DFT results

## orthorhombic Ti₄PtAg in Cmmm
PBEsol results
Debye characteristic temperature from elastic data: 340.4 K